First-principles data

formula, space group, case, method, Schottky barrier for electron injection from aluminum (001) calculated using r2SCAN with HSE06 band-edge positions [eV], "ΦBp at the Al(001) contact (r2SCAN, HSE06 band edges) [eV]"
monoclinic Sr₂YSbO₆, "P2₁/c, no. 14", "partner: Al(001), face: (0 1 0)", r2SCAN with HSE06's edges, 1.75, 4.02